Calculated properties

1. LuNi2Si2 (I4/mmm): SCAN mean density of states in a window of roughly ±0.2 eV centred on E_F 0.591 states/eV per atom